| Formula | Space group | System | Functional | Remark | Result |
|---|---|---|---|---|---|
| interstitial hydrogen near the interface between amorphous HfO$_2$ and monolayer WSe$_2$ | - | 0.4 Å into the monolayer WSe2 from interface 1, bonded to 1 O at charge +1, bonded to 1 Hf at charge -1 | TASK | one site in one model; shallow levels aren't counted; its depth differs with its charge | stable defect charge at E$_F$ = E$_V$ of 1L-WSe$_2$ 1 e; ground-state defect charge q with ε$_F$ at the monolayer WSe$_2$ conduction-band minimum -1 e |
| gallium–tantalum neutral-atom pair in isolation | - | lowest electronic state found, relative to the separate atoms | scalar-relativistic LDA | not checked against measurements | interaction energy at a separation of 0.8 Å 444.3 eV; interaction energy at a separation of 0.9 Å 266.9 eV |
| diamond cubic Si | - | Ge$_{\mathrm{Si}}$–Ga$_{\mathrm{Si}}$ center, charge -1, atom: Ga with 3 Si at 2.38 Å and 1 Ge at 2.42 Å, part of the defect | PBEsol ΔSCF on r²SCAN geometries | such values missed their lab check, which had only other elements; one k-point can split like atoms by about 0.3 eV | Ga 2p BE shift referenced to the gallium-on-silicon defect with charge -1 0.03 eV |
| slab model of the orthorhombic Pca21 Hf$_{0.5}$Zr$_{0.5}$O$_2$ (010) surface (free-standing, 3 cation layers) | - | polar axis c, Hf and Zr in alternate planes, bare | HSE06 on r²SCAN+rVV10 geometries | not checked against measurements | total energy of the corresponding bulk phase relative to the bulk m-phase (P21/c) 66.5 meV per cation |
| wurtzite AlN | - | point defect Mg$_{\mathrm{Al}}$, charge -1, atom: N with 3 Al at 1.84 to 1.85 Å and 1 Mg at 2.02 Å, 2.0 Å from the defect | r2SCAN | - | ground-state partial charge on nitrogen from Bader analysis -2.37 e; defect-induced change in the Bader charge on nitrogen 0.03 e |
| net deposition reaction TiI4 (g) + 4 SiH2Cl2 (g) -> TiSi2 (s) + 2 SiCl2 (g) + 4 HCl (g) + 4 HI (g) | - | - | rev-vdW-DF2 | this method missed its lab check, putting depositions too far uphill | reaction energy (electronic) 8.37 eV; Δ$_r$G at 200 °C, p$_i$ = 1 bar for every gas 4.92 eV; Δ$_r$G at 300 °C, p$_i$ = 1 bar for every gas 4.27 eV; Δ$_r$G at 400 °C, p$_i$ = 1 bar for every gas 3.62 eV |
| α-cristobalite SiO$_2$(101) with 4.9 single Si-OH groups per nm² | - | reaction O-HfCl3* + N2H4 → O-HfCl2(NHNH2)* + HCl (co-reactant's ligand exchange; following O-H* + HfCl4 → O-HfCl3* + HCl; the grafted Hf is bonded to one O and one OH of the surface), 1.63 nm² cell | transition-state theory on ωB97M-V//r²SCAN+rVV10 | r2SCAN+rVV10 missed its lab check on barriers; the products lie above the transition state; the saddle may be that of another motion | log10 of the gas-surface reaction rate in s⁻¹ per free site at a reactant gas pressure of 1 Torr and 300 °C -1.2; log10 of the gas-surface reaction rate in s⁻¹ per free site at a reactant gas pressure of 1 Torr and 400 °C -0.8; log10 of the rate constant in s⁻¹ from the adsorbed state at 100 °C -7.9; log10 of the rate constant in s⁻¹ from the adsorbed state at 200 °C -3.3; log10 of the rate constant in s⁻¹ from the adsorbed state at 300 °C -0.3; log10 of the rate constant in s⁻¹ from the adsorbed state at 400 °C 1.8 |
| Ru(0001) surface with a 1/4 ML p(2×2) oxygen adlayer in hcp hollow sites | - | Cl atom (bonded to Mo, and to 2 Ru of the surface) of intact adsorbed MoOCl4, coverage 0.99 per nm² | r²SCAN ΔSCF on r²SCAN+rVV10 geometries | its lab check passed, but had no case like this; at best metastable, as a reacted form is lower | Cl 2p3/2 binding energy (referenced to the Fermi level, calibrated to one measured line) 198.76 eV |
| clean W(110) | - | WCl5 adsorbed on a full inhibitor layer of aniline (bound by aniline → C6H6N* + ½ H2; 2.0 per nm²), 1.48 nm² cell, gas at 10 Pa | transition-state theory on rev-vdW-DF2//r²SCAN+rVV10 | not checked against measurements; the inhibitors move aside, over an unknown barrier; with estimated vibrations | log10 of the equilibrium fractional coverage by the intact molecule at 400 °C, ignoring reactions 0.0 |
| HMe-amd adsorbed on Co(0001) | - | HMe-amd: N,N'-dimethylacetamidine | optB88-vdW//rev-vdW-DF2 | the same calculation in rev-vdW-DF2 missed its lab check | adsorption energy E$_{ads}$ (negative = bound) -1.52 eV; formation energy taking CH$_4$(g), NH$_3$(g) and H$_2$(g) as reference states 2.97 eV |
| gaseous SiI3N(CH3)2 | - | - | PBE0-D3(BJ) | - | minimum C–H bond length 1.090 Å; maximum carbon–hydrogen bond distance 1.10 Å; C-N bond length 1.45 Å; Si-N bond length 1.70 Å; minimum Si–I bond length 2.440 Å; maximum silicon–iodine bond distance 2.46 Å |
| ionizing collision of an electron with a free BH$_2$(AsH$_3$) molecule producing BH(AsH$_3$) + H⁺ + 2e | - | - | ωB97M-V//ωB97X-D3(BJ) | not checked against measurements; a ground state's spin is unsure; a species has a lower, rearranged form; the neutral has a lower form | minimum energy thermochemically required for the reaction at 0 K 17.78 eV |
| the second transition state in the aqueous cleavage of the Si-Br bond of SiH3-Br by water | - | 3 further explicit waters, in pure water, associative path; at this point: Si-Br breaks and H transfer | ωB97M-V/SMD//B3LYP-D4 | - | Si-Br Wiberg bond order (bond to the leaving group) 0.21; IAO partial charge of the central Si 0.96 e; net atomic charge of the leaving Br from IAO population analysis -0.86 e |
| MoS$_2$ (2H, freestanding monolayer, 2% biaxial tension) with Nb in place of one Mo atom | - | - | rev-vdW-DF2 | a lower bound, as the guest's own compounds aren't counted; not checked against measurements | neutral defect formation energy (Mo-rich, Nb from bcc Nb) -0.54 eV; neutral defect formation energy (S-rich, Nb from bcc Nb) -3.18 eV |
| atomic Ni adsorbed on Al/Ni-terminated NiAl(110) precovered with 6.4 Al(CH3) per nm² | - | 0.94 nm² cell | r²SCAN+rVV10//rev-vdW-DF2 | the same calculation in rev-vdW-DF2 missed its lab check on clean surfaces | formation energy relative to Ni(s) -0.46 eV; change in adsorption energy relative to the clean surface (positive = weaker binding) -1.66 eV |
| oxygen vacancy near the interface between nitrided SiO$_2$ and the polar faces of 4H-SiC | - | 3.9 Å into the amorphous SiO2 from interface 1, the Si face, (0001), of 4H-SiC against nitrided SiO2, at a site bonded to 2 Si | HISS | one site in one model; a metastable level in HSE06; not converged with the cell's size; the same calculation in HSE06 missed its lab check | trap energy E$_T$ − E$_V$ for the +2/+1 transition, with E$_V$ of 4H-SiC 1.30 eV |
| amorphous phase of InGaZnO$_4$ (270 K/ps quench) | - | O atom (bonded to 2 In and 2 Zn; 2.85 Å from the defect) at an O vacancy (charge +2; the missing O was bonded to 1 In, 1 Ga and 2 Zn; nearest metals In at 2.2 Å, Ga at 2.4 Å, Zn at 2.4 Å, Zn at 2.5 Å and In at 3.6 Å) | HSE06 on r²SCAN geometries | such values missed their lab check; a learned potential made the glass | ¹⁷O QCC (C_Q) -1.96 MHz |
| Mg$_2$Ni$_3$Si | R$\bar{3}$m | - | RPBE | not checked against measurements | (ħω_p,a)² 6.09 eV²; (ħω_p,c)² 24.0 eV² |
| amorphous In-Ga-Zn-O (In:Ga:Zn = 2:1:1) | - | In atom (bonded to 5 O; 2.56 Å from the defect) at interstitial H (charge -1; as a hydroxyl; nearest metals In at 2.5 Å, Zn at 2.5 Å, In at 2.6 Å, In at 2.6 Å and Zn at 2.7 Å) | r2SCAN | such values missed their lab check, which had only other elements; a learned potential made the glass; metals trap two of the electrons, and in HSE06 such forms are almost never as stable as charge +1 | ¹¹⁵In quadrupole coupling C_Q (eQV_zz/h) -114 MHz; EFG asymmetry parameter η 0.46 |
| the reaction CH3NH* → CH2NH* + H* on Al/Co-terminated CoAl(110) | - | - | RPBE//rev-vdW-DF2 | not checked against measurements | energy change of the surface reaction, each species adsorbed on its own -0.40 eV |
| SiGe | F$\bar{4}$3m | knocked-on germanium atom, bonded to 4 Si, 144-atom cell at 0 K, kicked along [0.75 0.4 1], 54° from pointing at a bonded neighbour, on a line that passes 1.3 Å from the Ge atom 3.7 Å ahead, one trajectory after a recoil of 24.8 eV | r2SCAN | not checked against measurements; may depend on the cell's size, as an interstitial ended nearer an image of its vacancy | excess energy of the relaxed damaged cell over the undamaged cell 6.66 eV |
| Ti$_2$AlN | P6$_3$/mmc | Cu$_{\mathrm{i}}$ diffusion | optB86b-vdW on r²SCAN geometries | not checked against measurements | migration energy in the (001) plane 0.58 eV; upper-bound activation energy for migration in three dimensions 6.28 eV; highest saddle-point energy along the Cu diffusion path relative to bulk Cu 1.72 eV |
| wurtzite Al$_{0.75}$Sc$_{0.25}$N co-doped with Zn (8.33% of cation sites) and Ti (8.33% of cation sites) | - | stress-free, one quasi-random Al28Sc12Ti4Zn4N48 cell | PBEsol | the same calculation in r2SCAN+rVV10 missed its lab check | square of the thickness-mode electromechanical coupling factor k$_t$ 20.5 % |
| hcp Os | - | averaged over orientations, single crystal with fully diffuse surfaces | r²SCAN + spin-orbit coupling + a Boltzmann size-effect model | not checked against measurements | square-wire resistivity at 295 K and 5 nm linewidth 20.6 uOhm cm; square-wire resistivity at 295 K and 10 nm linewidth 14.3 uOhm cm; square-wire resistivity at 295 K and 20 nm linewidth 11.2 uOhm cm; square-wire resistivity at 295 K and 50 nm linewidth 9.47 uOhm cm |